Formula	Symmetry	Case	Functional	Remark	Result
SnBeSe2	P63mc	-	r²SCAN+rVV10	-	lowest zone-center optical phonon frequency (negative if imaginary) 24.29 1/cm
SrCuSF	P4/nmm	-	DFT (PBEsol)	-	lowest zone-center optical phonon frequency (negative if imaginary) 75.29 1/cm; mean clamped-ion dielectric constant 5.546; isotropically averaged refractive index n(λ → ∞) 2.355; birefringence Δn (ne − no) -0.406
AgICl6	Fm-3m	-	SevenNet-0 (machine-learned potential)	-	lowest zone-center optical phonon frequency (negative if imaginary) -26.40 1/cm
Ca2LaS3	P-3m1	-	PET-OMat-S (machine-learned potential)	-	lowest zone-center optical phonon frequency (negative if imaginary) 101.3 1/cm
BaVPO6	P312	on the lattice of BaVAsO6	DFT (PBEsol)	-	lowest zone-center optical phonon frequency (negative if imaginary) -146.2 1/cm
LaHgHfP3	P21/m	-	MACE-MPA-0 (machine-learned potential)	-	lowest zone-center optical phonon frequency (negative if imaginary) 29.91 1/cm
Bi2LuO4F	C2/m	-	DFT (PBEsol)	-	lowest zone-center optical phonon frequency (negative if imaginary) 60.02 1/cm; mean clamped-ion dielectric constant 5.824; isotropically averaged refractive index n(λ → ∞) 2.413
LiBaAgVSe4	I-4	-	DFT (r2SCAN)	-	lowest zone-center optical phonon frequency (negative if imaginary) 38.42 1/cm
Ag2Ga3	P-3m1	-	DFT (PBEsol)	-	lowest zone-center optical phonon frequency (negative if imaginary) 50.75 1/cm
NiCo2Ga3	P4/mmm	-	DFT (PBEsol)	-	lowest zone-center optical phonon frequency (negative if imaginary) 113.4 1/cm
MnCuZn6	P4/mmm	+2% biaxial strain in the (001) plane	DFT (r2SCAN)	-	lowest zone-center optical phonon frequency (negative if imaginary) 70.79 1/cm
D022 TaAl3	-	-1.5% biaxial strain in the (100) plane, other dimensions held	hybrid DFT (HSE06)	-	lowest zone-center optical phonon frequency (negative if imaginary) 173.5 1/cm
NbOIBr2	C2	-	r²SCAN+D3(BJ)	-	lowest zone-center optical phonon frequency (negative if imaginary) 34.48 1/cm
W3Te5S	Cm	-	r²SCAN+rVV10	-	lowest zone-center optical phonon frequency (negative if imaginary) 34.69 1/cm
HgZnSTe	I212121	+0.75% uniaxial strain along [001]	DFT (PBEsol)	-	lowest zone-center optical phonon frequency (negative if imaginary) 34.12 1/cm; average lattice thermal conductivity at room temperature 1.758 W/m·K; Tr(κL)/3 at room temperature with zero isotopic mass variance 1.773 W/m·K
Mg2AsH	R-3m	-	DFT (PBEsol)	-	lowest zone-center optical phonon frequency (negative if imaginary) -357.2 1/cm
ScLa2Y	P4/mmm	-	PET-OMAD-S (machine-learned potential)	doubtful: it relaxed to a cell whose proportions differ from the given one's by over 8%	lowest zone-center optical phonon frequency (negative if imaginary) -78.71 1/cm
Mo2ZnC	P-6m2	-	DFT (PBEsol)	-	lowest zone-center optical phonon frequency (negative if imaginary) 110.5 1/cm; phonon resistivity ρph perpendicular to c at room temperature 25.06 μΩ cm; phonon contribution to the c-axis resistivity at room temperature 71.74 μΩ cm; electron-phonon interaction constant lambda 0.419; electron MFP at room temperature 5.434 nm
VRh	Cmmm	-	vdW-DF	-	lowest zone-center optical phonon frequency (negative if imaginary) 121.3 1/cm
FrK2F3	P-3m1	-1.2% uniaxial strain along [0001]	DFT (r2SCAN)	-	lowest zone-center optical phonon frequency (negative if imaginary) 53.71 1/cm; mean clamped-ion dielectric constant 2.182; isotropically averaged refractive index n(λ → ∞) 1.477; birefringence Δn (ne − no) -0.031
YCuTe2	P3m1	-	hybrid DFT (HSE06)	-	lowest zone-center optical phonon frequency (negative if imaginary) 67.23 1/cm
OsPdBi	F-43m	-	PET-OMat-S (machine-learned potential)	-	lowest zone-center optical phonon frequency (negative if imaginary) 138.1 1/cm
ordered CdS0.5Se0.25Te0.25	R3m	+1.5% uniaxial strain along [1-100]	BEEF-vdW	-	lowest zone-center optical phonon frequency (negative if imaginary) 24.02 1/cm
CsSrScI6	P312	-	DFT (r2SCAN)	-	lowest zone-center optical phonon frequency (negative if imaginary) 11.45 1/cm; mean clamped-ion dielectric constant 3.088; isotropically averaged refractive index n(λ → ∞) 1.757; birefringence Δn (ne − no) -0.110
NaLi2AgI4	I-42m	-4.5% uniaxial strain along [110], other dimensions held	DFT (PBEsol)	-	lowest zone-center optical phonon frequency (negative if imaginary) 25.07 1/cm; mean clamped-ion dielectric constant 3.613; isotropically averaged refractive index n(λ → ∞) 1.901
CaHfO3	Imma	-	DFT (PBEsol)	-	lowest zone-center optical phonon frequency (negative if imaginary) 52.76 1/cm
BaSb2Al2O7	R32	-2.4% uniaxial strain along [11-20]	DFT (r2SCAN)	-	lowest zone-center optical phonon frequency (negative if imaginary) 50.89 1/cm; mean clamped-ion dielectric constant 3.274; isotropically averaged refractive index n(λ → ∞) 1.809
Al5C3N	P63mc	-1% uniaxial strain along [11-20]	DFT (r2SCAN)	-	lowest zone-center optical phonon frequency (negative if imaginary) 84.51 1/cm; mean clamped-ion dielectric constant 6.458; isotropically averaged refractive index n(λ → ∞) 2.541
Ba2IrNiO6	I4/mmm	on the lattice of Sr2IrNiO6	DFT (PBEsol)	-	lowest zone-center optical phonon frequency (negative if imaginary) 131.0 1/cm
Ga2AlBSb4	P3m1	+2% biaxial strain in the (0001) plane	MACE-MPA-0 (machine-learned potential)	-	lowest zone-center optical phonon frequency (negative if imaginary) 39.63 1/cm
Ag2GaTlO4	P-3m1	-	DFT (PBEsol)	-	lowest zone-center optical phonon frequency (negative if imaginary) 21.55 1/cm
Hf2Mo2C3N	Pmmm	-	DFT (PBEsol)	-	lowest zone-center optical phonon frequency (negative if imaginary) 53.83 1/cm